gas-phase dissociative electron attachment e⁻ + Me2NNH2 → CH3N(CH2)NH2⁻ (as loosely held pieces) + H, parent molecule: 1,1-dimethylhydrazine / CCSD(T)//ωB97X-D3(BJ) (remark: not checked against measurements) / thermochemical threshold at 0 K 2.66 eV
gas-phase dissociative electron attachment e⁻ + SnMe2(NH2)2 → SnMe2(NH2)⁻ + NH2 / B2GP-PLYP-D3(BJ)//ωB97X-D3(BJ) (remark: not checked against measurements) / thermochemical threshold at 0 K 1.55 eV
gas-phase dissociative ionization e⁻ + BuPO3H2 → CH3CH2CH2CH2P(O)OH⁺ + OH + 2 e⁻, parent molecule: butylphosphonic acid / r2SCAN-D4//ωB97X-D3(BJ) (remark: not checked against measurements) / thermochemical threshold at 0 K 11.94 eV
gas-phase dissociative electron attachment e⁻ + TaCl5(NMe3) → TaCl4(NMe3) + Cl⁻ / B2GP-PLYP-D3(BJ)//ωB97X-D3(BJ) (remark: not checked against measurements) / thermochemical threshold at 0 K 0.10 eV